Computed values

* hexagonal moly disulfide (MoS2) (#194), Nd_Mo: r2SCAN+rVV10 with HSE06 band edges (remark: further charges may be stable; The perfect crystal gains by a distortion that a defect or a carrier set off in another calculation, so it is probably unstable at 0 K, and these numbers are for the undistorted form) zero-phonon line energy E_ZPL for capture of an electron by the defect with charge 0 1.25 eV, relaxation energy for electron capture in charge state 0 0.04 eV, emission peak energy for radiative electron capture in charge state 0 1.21 eV, luminescence band width at 300 K for capture of an electron by the defect with charge 0 0.11 eV